Computed values

Task: estimate the DFT-r2SCAN result for elemental ruthenium (P6_3/mmc) (in tension along [2-1-13], other stresses relaxed).
Answer: lowest phonon frequency (over a small supercell's wavevectors without the translations, negative if imaginary, at 5% tensile strain) 1.16 THz

Task: estimate the DFT-r2SCAN result for vanadium trialuminide (I4/mmm) (D022 structure, in shear on (001) along [010], other stresses relaxed) (remark: past the first instability in r2SCAN).
Answer: lowest phonon frequency (over a small supercell's wavevectors without the translations, negative if imaginary, at 24.5% shear strain) -2.41 THz

Task: estimate the DFT-r2SCAN result for aluminium (Fm-3m) (under a constant hydrostatic pressure of 8 GPa, in tension along [111], other stresses relaxed, stress and strain counted from the hydrostatic state) (remark: past the first instability in r2SCAN).
Answer: lowest phonon frequency (over a small supercell's wavevectors without the translations, negative if imaginary, at 17.5% tensile strain) -0.48 THz

Q: What does DFT-r2SCAN give for tantalum disilicide (P6_222) (C40 structure, in shear on (0001) along [-12-10], other stresses relaxed)?
A: The lowest phonon frequency (of the zone-centre optical modes, negative if imaginary, at 20% shear strain) is 1.98 THz.

Q: What does DFT-r2SCAN give for vanadium disilicide (P6_222) (C40 structure, in tension along [10-10], other stresses relaxed)?
A: The lowest phonon frequency (over a small supercell's wavevectors without the translations, negative if imaginary, at 12.5% tensile strain) is 3.19 THz.

Task: estimate the DFT-r2SCAN result for SnO2 (P42/mnm) (rutile-type structure, in tension along [110], other stresses relaxed) (remark: past the first instability in r2SCAN).
Answer: lowest phonon frequency (over a small supercell's wavevectors without the translations, negative if imaginary, at 10% tensile strain) -2.66 THz and lowest phonon frequency (over a small supercell's wavevectors without the translations, negative if imaginary, at 12.5% tensile strain) -3.96 THz